Computed values

r2SCAN meta-GGA predicts that LiYb2Fe2N3 (C2/c, No. 15) has an average Li Bader charge of 0.84 e, an average Yb Bader charge of 1.56 e, an average Fe Bader charge of 0.50 e and an average N Bader charge of -1.65 e.
r2SCAN+rVV10 gives BiMnSn2Se5 (Cmc21) a bismuth 6s occupation number per atom of 1.9, a DOS-weighted average of E − EF over occupied Bi 6s states of -10.42 eV, a bismuth 6p occupation number per atom of 2.3, a manganese 3d occupation number per atom of 5.3, a DOS-weighted average of E − EF over occupied Mn 3d states of -3.03 eV and a tin 5s occupation number per atom of 1.8.
r2SCAN meta-GGA gives NaAgZn2F6 (C2/c, No. 15) a silver 4d occupation number per atom of 10, a centre of gravity of the occupied Ag 4d states with respect to the top of the valence band of -0.45 eV, a zinc 3d occupation number per atom of 9.9, a centre of gravity of the occupied Zn 3d states with respect to the top of the valence band of -4.15 eV, a fluorine 2p occupation number per atom of 5.8 and a centre of gravity of the occupied F 2p states with respect to the top of the valence band of -3.53 eV.
r2SCAN+rVV10 predicts that Ag2Te3 (R-3m, No. 166) has a real part of the dielectric function at 633 nm of -20 and an ε″(633 nm) of 15.
r2SCAN meta-GGA gives BaRhZn2 (Cmcm, No. 63) a R(450 nm) of 53 %, a R(550 nm) of 57 %, a R(633 nm) of 55 % and a R(650 nm) of 55 %.
HSE06 hybrid DFT gives CsDy(C2O4)(SO4)·H2O (P2_1/c, No. 14) (remark: 4f levels left out) a computed direct band gap of 5.26 eV.
r2SCAN shifted to the HSE06 gap predicts that LiSr3As2H (Pnma, No. 62) has a computed absorption onset relative to the band gap of 0.16 eV, an optical absorption edge at 10 μm⁻¹ (direct transitions only) of 2.67 eV, a direct absorption coefficient at 589 nm of 0.00 per μm and a maximum theoretical PV efficiency for a 0.5-micrometer-thick absorber (direct absorption only) of 15.3 %.
HSE06 hybrid DFT predicts that ZrTa(PO4)3 (R3c, No. 161) has a computed direct band gap of 5.51 eV, a computed Eg (with SOC) of 5.42 eV and a computed minimum vertical band gap in the presence of SOC of 5.42 eV.
r2SCAN meta-GGA gives SrNiPdSb2 (P4/nmm, No. 129) an interband imaginary permittivity ε″ at 3 eV of 6.9 and an interband imaginary permittivity ε″ at 5 eV of 9.2.
r2SCAN+rVV10 shifted to the HSE06 gap predicts that SrGaBrCl2 (P2_1/m, No. 11) has a refractive index in the long-wavelength limit of 1.82, an electronic part of the relative permittivity (εel) of 3.31, a RI at 589 nm of 1.87, a long-wavelength Δn of 0.026, a refractive-index anisotropy at 589 nm of 0.031 and an Abbe no. of 23.
r2SCAN+rVV10 gives NaUCl6 (C2/m) a conduction-band effective mass of 8.10 mₑ.
r2SCAN meta-GGA gives Ba2Sn (Fm-3m, No. 225) a computed minimum vertical band gap in the presence of SOC of 0.30 eV.
r2SCAN meta-GGA gives Ba4Tc3O10 (I4/mmm) a magnetic moment of 0.00 μB per atom.
r2SCAN meta-GGA gives TiNb2Al2 (P4/mbm, No. 127) a real part of the dielectric function at 633 nm of 5.8 and an ε″(633 nm) of 17.
r2SCAN meta-GGA gives SrNiIrP2 (I-4m2, No. 119) a CIE 1976 lightness of 66, an a* value of 11, a yellowness (b*) of 6 and a chroma C* of 12.
r2SCAN meta-GGA gives Ca3Au2Zn9 (Immm, No. 71) an absorption cross section per particle volume (C_abs/V) for a small sphere immersed in water, 400 to 700 nm of 18 μm²/μm³ and an absorption cross section per particle volume (C_abs/V) for a small sphere immersed in water, 700 to 1350 nm of 3.4 μm²/μm³.
r2SCAN+U+rVV10 gives Fe2HBr8 (C2/m, No. 12) a heat of formation of -0.41 eV atom⁻¹.
r2SCAN+rVV10 gives Ba2Cu2As3 (Cmcm, No. 63) a Ba 5d projected DOS at the Fermi level (states/eV per Ba atom) of 0.15, a Cu 3d projected DOS at the Fermi level (states/eV per Cu atom) of 0.11, an As 4s projected DOS at the Fermi level (states/eV per As atom) of 0.009 and an As 4p projected DOS at the Fermi level (states/eV per As atom) of 0.33.
r2SCAN+rVV10 gives Ba3Ac2UAs6 (C2/m, No. 12) an E_above_hull of 49 meV/atom, a cohesive energy of 4.62 eV atom⁻¹, a mass density of 6.58 g cm⁻³ and an E_form (SOC) of -1.416 eV atom⁻¹.
r2SCAN meta-GGA gives La2Ag (I4/mmm) a spontaneous magnetization of 0.17 T and a spin polarization at EF of -22 %.
r2SCAN meta-GGA gives Mg7In3 (C2/m, No. 12) a heat of formation of -0.11 eV atom⁻¹.
r2SCAN+rVV10 gives CsSbS2 (P2_1/c, No. 14) an elastic shear modulus of 9.8 GPa, a Young's modulus (Y) of 25.3 GPa, a Poisson's coefficient ν of 0.30, a mass density of 4.12 g cm⁻³, a bulk modulus of 18.4 GPa and a Ranganathan–Ostoja-Starzewski anisotropy index of 2.1.
r2SCAN meta-GGA predicts that ScCuP2 (Fmm2, No. 42) has a CIE 1976 lightness of 76, an a* value of -1, a yellowness (b*) of 0.00 and a chroma C* of 1.
r2SCAN meta-GGA gives RhAl2 (I4/mmm, No. 139) a heat of formation of -0.84 eV atom⁻¹.